DFT results

formula; space group; functional; result
Ti4Ru5Al; P4/mmm; r²SCAN; "permittivity at 633 nm (ε1) 24; permittivity at 633 nm (ε2) 31"
La4GeS2; Cmcm; r2SCAN+rVV10; "mean Bader basin volume (La) 26.6 Å³; mean Bader basin volume (Ge) 38.5 Å³; mean Bader basin volume (S) 27.8 Å³"
RhTi5S10; P-1; r²SCAN; "mean Bader charge (Rh) 0.52 e; mean Bader charge (Ti) 1.79 e; mean Bader charge (S) -0.95 e"
Au3Zn2Al; Cmmm; r²SCAN; "mean Bader basin volume (Au) 21.6 Å³; mean Bader basin volume (Zn) 11.4 Å³; mean Bader basin volume (Al) 6.6 Å³"
AuSn3Sb2; Immm; r2SCAN+rVV10; "interband ε2 (0.5 eV) 111; interband ε2 (0.75 eV) 95; interband ε2 (1 eV) 84; interband ε2 (1.25 eV) 61; interband ε2 (1.5 eV) 44; interband ε2 (2 eV) 23"
AgTiF6; P-1; HSE06; sizes of the largest moments within atomic spheres (Ag) 0.67 μB
Mg2AuGa; Fm-3m; r²SCAN; "colour CIELAB (L*) 96; colour CIELAB (a*) 0.00; colour CIELAB (b*) 2; colour CIELAB (C*) 2"
AgZn4Al5; C2/m; r²SCAN; "electrons per atom (filled shells, Ag 4d) 9.7; band centre from the Fermi level (filled shells, Ag 4d) -6.00 eV; electrons per atom (filled shells, Zn 3d) 9.9; band centre from the Fermi level (filled shells, Zn 3d) -7.97 eV; electrons per atom (filled shells, Al 3p) 2.6; band centre from the Fermi level (filled shells, Al 3p) -4.40 eV"
NiRu4Ir5; P4/mmm; r²SCAN; "absorption of a small sphere in water (400 to 700 nm) 6.7 μm²/μm³; absorption of a small sphere in water (700 to 1350 nm) 1.9 μm²/μm³"
Sr2ZnRuO5; Cmc21; r²SCAN; "bulk over shear modulus 1.86; longitudinal sound speed 5.22 km/s; transverse sound speed 2.92 km/s; mean sound speed 3.25 km/s; Debye temperature 411 K; minimum lattice thermal conductivity 1.1 W/(m K)"
AgSb4Te7; P-3m1; r2SCAN+rVV10; "interband ε2 (0.5 eV) 43; interband ε2 (0.75 eV) 17; interband ε2 (1 eV) 12; interband ε2 (1.25 eV) 20; interband ε2 (1.5 eV) 38; interband ε2 (2 eV) 49"
RaSrEuBiO6; P-1; r²SCAN; "nearest neighbours (Bi–O) 2.10 Å; nearest neighbours (Eu–O) 2.26 Å; nearest neighbours (Sr–O) 2.58 Å; nearest neighbours (Ra–O) 2.81 Å"